{"formula": "hexagonal LaNi₆Si₄", "sg": "P-6m2, no. 187", "xc": "DFT-r2SCAN", "bulk modulus B [GPa]": 175}
{"formula": "tetragonal TaNb₄Ni₄P₄", "sg": "I4/m, no. 87", "xc": "DFT-r2SCAN", "bulk modulus B [GPa]": 231}
{"formula": "monoclinic Ti₃Nb₂C₄", "sg": "C2/m, no. 12", "xc": "DFT-r2SCAN", "bulk modulus B [GPa]": 223}
{"formula": "Ni9Pt2Sb", "sg": "P-3m1", "xc": "DFT-r2SCAN", "bulk modulus B [GPa]": 202}